According to GGA-PBEsol, trigonal tellurium has a lattice parameter a of 4.314 Å, a unit-cell edge length c of 5.962 Å, a volumetric mass density of 6.615 g/cm³ and a mean nearest-neighbour distance of 2.911 Å. In the lab, Te (P3121) shows a = 4.457, c = 5.927 Å (hexagonal) and a density of 6.24 g/cm³ (hexagonal-rhombohedral, metallic).
According to r²SCAN, ordered In0.5Ga0.5P0.5Sb0.5 [R3m] has a lattice parameter a of 4.241 Å, a unit-cell edge length c of 42.23 Å, a volumetric mass density of 5.109 g/cm³, a mean nearest-neighbour distance of 2.558 Å, a smallest first-neighbour distance of antimony of 2.654 Å and a longest Sb–X distance (X = first-shell neighbor) of 2.787 Å.